Compound	Space group	Functional	Formation energy per atom [eV atom⁻¹]
Tl2CuNiF6	No. 123	r2SCAN+U	-2.0